DFT results

At the r2SCAN+rVV10//rev-vdW-DF2 level, *MoO2I2 + *B → *MoO2I + *BI on Mo(321) (remark: this method puts whole depositions too far uphill) shows a reaction energy E_rxn, non-interacting separate adsorbates of 1.46 eV. At the RPBE//r2SCAN+rVV10 level, the reaction O-SiH2(NEt2)* + NH2 → O-SiH(NEt2)* + NH3 (hydrogen abstraction by a radical; following O-H* + SiH2(NEt2)2 → O-SiH2(NEt2)* + HNEt2; the grafted Si is bonded to one O of the surface) on α-cristobalite SiO2(101) with 4.9 single silanols per nm² (1.63 nm² cell) (remark: not checked against measurements) shows an overall reaction energy ΔE (isolated reactants → isolated products) of -0.86 eV, a net energy change for adsorption plus surface reaction, starting from separated reactants and excluding product desorption of -1.07 eV and a gaseous product desorption energy of 0.21 eV. According to rev-vdW-DF2, the surface reaction CHCHCCHC_ads → CCHCCHC_ads + H_ads on single-crystal Rh(111) (remark: not checked against measurements) has a reaction energy E_rxn, non-interacting separate adsorbates of 0.30 eV. At the r2SCAN+rVV10//rev-vdW-DF2 level, *RuCl2(CO)3 + *Si → *RuCl(CO)3 + *SiCl on Ru(0001) (remark: this method puts whole depositions too far uphill) shows a reaction energy E_rxn, non-interacting separate adsorbates of -0.61 eV. At the rev-vdW-DF2 level, the elementary step SiF2CH3* + * → CH3* + SiF2* on Si-terminated Mo3Si(110) (remark: not checked against measurements) shows a reaction energy E_rxn, non-interacting separate adsorbates of 0.15 eV. At the RPBE//r2SCAN+rVV10 level, the ligand transfer F* + AlCl3 → Cl* + AlFCl2, which hands Cl to a top Al atom (originally bonded to 3 O and 3 F) on fluorinated (0001)-oriented alpha-phase Al2O3, fluorine areal density 15.3×10¹⁴ cm⁻² (1.37 nm² supercell) (remark: not checked against measurements; a surface atom is also pulled from its site; the product has a lower form) shows an overall reaction energy, separated reactants to separated products of 1.75 eV and an E_des of the gaseous product of 0.69 eV. At the RPBE//r2SCAN+rVV10 level, the etch step *WCl3 + *Cl → WCl4(g) (the W is an adatom, and takes Cl from the terrace) on W(110) with 5.3 Cl/nm² on the terrace (1.13 nm² supercell) (remark: not checked against measurements) shows a reaction energy to the adsorbed products, before desorption of 0.53 eV. At the r2SCAN+rVV10 level, the reaction SiMe2(nOct)(NMe2) → SiMe2(nOct)* + NMe2* (SiMe2(nOct)(NMe2) = (dimethylamino)dimethyl(octyl)silane) on clean Cu(111) surface (surface cell area 1.48 nm²) (remark: not checked against measurements) shows an energy of the adsorbed products relative to the separated reactants of -1.25 eV. According to HSE06-D3(BJ)//r2SCAN+rVV10, the reaction SiH2Cl* → SiH2* + Cl* (decomposition of an adsorbed fragment; the group's Cl moves to a surface Si atom that is three or more bonds from its site, and its Si atom bonds to a surface Si atom that is two bonds from its site) at the two atoms of one dimer (Si-SiH2Cl and Si-Cl) on otherwise clean Si(001)-2×1 with an in-plane strain of +3.0% (2.51 nm² supercell) (remark: not checked against measurements; a bare dimer is flat rather than buckled in some state; on this stretched face a flat dimer may be lower) has a ΔEr (product at best site found) of -0.72 eV. At the optB88-vdW//rev-vdW-DF2 level, the surface reaction BHCl_ads → BH_ads + Cl_ads on single-crystal Ir(111) (remark: not checked against measurements) shows a reaction energy E_rxn, non-interacting separate adsorbates of -0.54 eV. According to r2SCAN+rVV10//rev-vdW-DF2, the reaction Rh(CH3C(O)CC(CH3)O)(acac)2* → Rh(acac)2* + CH3C(O)CC(CH3)O* on Al/Rh-terminated RhAl(110) (acac: acetylacetonate) (remark: this method puts whole depositions too far uphill; the surface itself rearranges; close to its periodic image, so may depend on the cell's size) has a reaction energy E_rxn, non-interacting separate adsorbates of -0.44 eV. At the ωB97M-V//r2SCAN+rVV10 level, the reaction [C4H8O]H* + HfCl4 → [C4H8O]HfCl3* + HCl at a full inhibitor layer of butanal (bound by butanal + H* → C4H9O*; 3.0 per nm²) on hydroxylated (-111) surface of monoclinic ZrO2, with 4.5 bridging OH groups per nm² (surface cell area 1.33 nm²) (remark: not checked against measurements; the separated products may be too high) shows an overall reaction energy, separated reactants to separated products of -1.64 eV. According to optB88-vdW//rev-vdW-DF2, SiClN(CH3)2* dissociation to N(CH3)2* and SiCl* on the silicon-terminated hexagonal MoSi2(10-11) surface (remark: not checked against measurements) has a reaction energy E_rxn, non-interacting separate adsorbates of 0.02 eV.